Q: What does revTPSS give for TaNbCr₄ (No. 216) (remark: doubtful: it includes the strain energy of another functional's geometry)?
A: The formation energy per atom is -0.05 eV per atom.